First-principles data

NiP2Zr2(11-20) surface (P63/mmc), 5.6 Å film
functional: r²SCAN
density of states within about 0.2 eV of the Fermi energy: 0.539 states/eV per atom